At the DFT-PBEsol level, FeCu3Sb4Te4 (Pm) (remark: not the ground state) shows an E_mix (ref. CuSbTe and FeSbTe, both Pnma) of 0.220 meV/atom, a polycrystalline Poisson's ratio ν (Hill average) of 0.336, a longitudinal sound velocity vl (polycrystalline) of 3.510 km s⁻¹, a polycrystalline transverse sound velocity of 1.745 km s⁻¹ and a Debye temperature from elastic constants of 193.0 K.